formula	symmetry	functional	Seebeck coefficient without doping at 300 K on which both models of scattering agree [μV/K]
BiAuCa	P6_3mc, no. 186	r²SCAN	0